Computed values

[RPBE ΔSCF on r²SCAN+rVV10 geometries] W(110) (clean surface), C atom (bonded to 2 H and 2 C, and to W of the surface) of intact adsorbed butanal, coverage = 0.88/nm2 (remark: not checked against measurements): core-level C 1s binding-energy shift (relative to C bonded to 2 H and 2 C in gaseous butanal, 1.50 and 1.52 Å from its heavy neighbours, after adding the adsorbate-free surface's work function) = -1.23 eV
[HSE06 ΔSCF on r²SCAN geometries] alpha-Al2O3 (R-3c), C_O–La_Al, charge 0, atom: Al with 4 O at 1.76 to 2.19 Å and 1 C at 1.91 Å, 1.9 Å from the defect (remark: such values missed their lab check, which had only other elements): Al 2p core-level shift (CLS) referenced to the ideal bulk crystal = -0.81 eV